r²SCAN gives orthorhombic nickel germanide [Pnma, no. 62] (MnP-type phase, cell edges b < a < c, stretched along [100] with zero transverse and shear stresses) a distance between the Ni-Ni neighbours that the load stretches most (at 0% tensile strain) of 2.739 Å, a distance between the Ni-Ni neighbours that the load stretches most (at 1% tensile strain) of 2.767 Å, a distance between the Ni-Ni neighbours that the load stretches most (at 2.5% tensile strain) of 2.808 Å, a distance between the Ni-Ni neighbours that the load stretches most (at 5% tensile strain) of 2.876 Å, a distance between the Ni-Ni neighbours that the load stretches most (at 7.5% tensile strain) of 2.943 Å and a distance between the Ni-Ni neighbours that the load stretches most (at 10% tensile strain) of 3.009 Å.